Calculated properties

Within PBEsol, the (100) facet of Ag7 Pd5 in C2/m (19.3 Å thick) is found to have a near-Fermi-level density of states (DOS, window half-width ≈ 0.2 eV) of 0.412 states/eV per atom.

Within r²SCAN, a neutral germanium-on-cobalt antisite (Ge_Co) in Co2 Ge1 Mn1 in P4/mmm (supercell of 32 atoms) is found to have an average nearest-neighbor outward relaxation at the defect site of 0.036 Å and a displacement d_max of the most displaced host atom of 0.166 Å.

Pb6Se5Te in C2/m was studied in PBEsol, where its lowest zone-center optical phonon frequency (negative if imaginary) equals 30.67 cm-1.

Within HSE12s, Fe1 Pd6 W1 in P4/mmm is found to have a near-Fermi-level density of states (DOS, window half-width ≈ 0.4 eV) of 0.309 states/eV per atom, a spin polarisation near the Fermi level of 18.73 % and a largest on-site spin moment of 3.741 μ_B.